We ran PBEsol on Ba2ZrPbO6 (space group Fm-3m) (-3% biaxial strain in the (001) plane, other dimensions held) and found that its energy relative to the unstrained cell is 32.98 meV/atom and its mean in-plane stress, positive in tension is -12.58 GPa. We ran PET-MAD-S 1.6 (machine-learned potential) on ordered Hf0.5Ti0.5N (space group #59) ((001) plane strained biaxially by -2%) and found that its energy relative to the unstrained cell is 13.50 meV/atom and its mean in-plane stress, positive in tension is -10.45 GPa.